First-principles data

CsNbF6 in R-3, (11-20) surface, 4.0 Å film
functional: DFT-PBEsol
IP: 9.41 eV

SnSi2 in P-3m1, trigonal, (11-20) surface, 6.2 Å film with H-terminated surfaces
functional: DFT-PBE
conduction band minimum below the vacuum level: 3.38 eV

ordered Ga0.5Al0.5N in P3m1, trigonal
functional: HSE06@PBE
theoretical maximum gap around the Fermi energy: 4.132 eV
theoretical ε(lowest unoccupied) − ε(highest occupied): 4.132 eV

Zr3CN in R-3, Sc substituting for Zr, 1 in 18
functional: DFT-PBEsol
N(E) within ~0.4 eV of EF: 0.608 states/eV per atom

SnNi3 in Pmmn, orthorhombic, (100) surface, 4.3-Å-thick slab
functional: DFT-PBE
specific surface energy: 1.32 J/m²

FeB-type HfSi in Pnma, orthorhombic, (001) surface, 5.2-Å-thick slab
functional: DFT (LDA)
average distance from each atom to its closest neighbor: 2.523 angstrom
film thickness (nucleus to nucleus): 4.209 angstrom
shortest interatomic distance: 2.386 angstrom

NiPtGe in Pmmn, orthorhombic, (100) surface, 7.0-Å-thick slab
functional: DFT-PBE
vacuum work function: 4.79 eV

In5GaSe6 in Cm, sheet, 1 layer
functional: DFT (LDA)
remark: doubtful
conduction band minimum below the vacuum level: 4.43 eV

IrTiSi2 in Pmc2_1, orthorhombic
functional: DFT-PBEsol
a-axis lattice constant: 3.825 angstrom
cell parameter along the b axis: 4.647 angstrom
c: 6.286 angstrom
ρ: 8.805 g/cm³
average distance from each atom to its closest neighbor: 2.395 angstrom
shortest interatomic distance: 2.390 angstrom

pyrite-type RuTe2, neutral tellurium vacancy defect (Vac_Te), simulation box of 24 atoms
functional: DFT-PBEsol
N(E) within ~0.4 eV of EF: 0.386 states/eV per atom

rocksalt TiC in Fm-3m, cubic, (001) surface, 12.9-Å-thick slab
functional: revPBE
N(E) within ~0.2 eV of EF: 0.142 states/eV per atom

ordered PdGe0.25Si0.75 in Pm, monoclinic
functional: PET-MAD-S 1.6 (machine-learned potential)
elastic Debye temperature θD: 370.0 K

ordered W0.5Mo0.5O3 in Pmn2_1, orthorhombic
functional: HSE06@PBE
theoretical minimum direct energy gap: 3.903 eV

KNbO3 in P4mm, Cl substituting for O (6-fold site), 1 in 24
functional: r2SCAN+D3(BJ)-ATM
theoretical maximum gap around the Fermi energy: 2.089 eV
theoretical ε(lowest unoccupied) − ε(highest occupied): 0.000 eV

hexagonal WO3 in P6/mmm, hexagonal, neutral oxygen vacancy defect (Vac_O) (site 1 of 2), simulation box of 24 atoms
functional: SCAN
remark: doubtful: the moment doesn't fit the electron count, so bands are partly filled on this k-mesh
net spin magnetisation per cell: 0.687 μB
max. atomic spin moment ms: 0.282 μB

YCu in Pm-3m
functional: DFT (LDA)
N(E) within ~0.4 eV of EF: 0.738 states/eV per atom

InBPSb in P3m1, trigonal, (11-20) surface, 5.9-Å-thick slab
functional: HSE06@PBE
IP: 5.17 eV

Hf2SSe3 in Pm
functional: r2SCAN+D3(BJ)
electron effective mass m*: 0.50 m_e

Na8TeSeO10 in P1
functional: DFT-PBE
mean interatomic distance between selenium and its 6 nearest neighbouring atoms: 1.904 angstrom

ordered In0.75Ga0.25Sb in Cm, monoclinic, (010) surface, 4.6-Å-thick slab
functional: DFT-PBE
theoretical minimum direct energy gap: 1.294 eV

TiWGe2Si2 in C2
functional: MACE-MPA-0 (machine-learned potential)
Voigt–Reuss–Hill shear modulus: 116.3 GPa
Young's modulus (Voigt–Reuss–Hill average): 285.6 GPa
Poisson's ratio (Voigt–Reuss–Hill average): 0.228
vL (polycrystal): 6.337 km s⁻¹
vt (polycrystal): 3.763 km s⁻¹
elastic Debye temperature θD: 507.7 K

ordered Mg0.5Zn0.5O in R3m, rhombohedral, (11-20) surface, 4.9-Å-thick slab
functional: HSE06@PBE
theoretical band gap: 3.76 eV
lab value: Mg0.5Zn0.5O (alloy): band gap 4.5 eV (film, metastable solid solution)

Na2H in P-3m1, trigonal, neutral hydrogen vacancy defect (Vac_H), 27-atom cell, H-rich growth conditions
functional: PBEsol+D3(BJ)
remark: doubtful: it includes the strain energy of another functional's geometry
defect formation energy: 0.45 eV

ordered In0.5Ga0.5P0.5Sb0.5 in R3m, rhombohedral, (11-20) surface, 6.3-Å-thick slab
functional: DFT-PBEsol
IP: 4.89 eV